Simulation summary

AcAgOSe (P4/nmm), (001) surface by r2SCAN → specific surface energy 0.8 J/m²
rhombohedral MnFeO3 (manganese iron oxide) (R3) by r2SCAN → calculated minimum direct band gap 0.23 eV
rhombohedral AgGeSb2 (R-3m) by r²SCAN+rVV10 → density ρ 6.87 g/cm3, E_hull (compound itself excluded from the hull) 196 meV/atom, atomisation energy per atom 3.01 eV/atom, Fermi-level density of states 0.26 per eV per atom
triclinic VMnSe3F (P1) by r²SCAN+rVV10 → density ρ 4.95 g/cm3, E_hull (compound itself excluded from the hull) 61 meV/atom, atomisation energy per atom 4.20 eV/atom, Fermi-level density of states 0.21 per eV per atom
orthorhombic BiMoO4 (bismuth molybdenum oxide) (Cmc21) by r²SCAN+rVV10 → formation energy -1.8 eV/atom
triclinic nitrogen(IV) oxide (P-1), (1-10) face by r²SCAN+rVV10 → specific surface energy 0.2 J/m²
tetragonal GaSi3 (gallium silicide) (I-42d) by r2SCAN → total magnetic moment per atom 0.0 μ_B/atom
monoclinic TcNi2B2 (technetium nickel boride) (C2/m), (100) face, spin polarisation off by r2SCAN → specific surface energy 2.6 J/m²
monoclinic CuGaO (copper gallium oxide) (P21/m) by r2SCAN → formation energy -1.1 eV/atom
rhombohedral V3CS2 (R-3m) by PBEsol → density ρ 5.52 g/cm3, E_hull (compound itself excluded from the hull) 28 meV/atom, Fermi-level density of states 0.72 per eV per atom
Na2HfS3 (C2/m), ion: Na, by: vacancy, directions: 1 by HSE06 (on a learned potential's structures, which DFT didn't relax again where its forces were small, with any size correction from that potential's own relaxations, and in HSE06's lattice) → HSE06 hybrid-functional diffusion barrier of sodium vacancies along the easiest route 0.72 eV
rhombohedral RbNdTa2O6 (rubidium neodymium tantalum oxide) (R-3m) by r2SCAN (remark: 4f levels left out) → calculated VBM–CBM gap 0.0 eV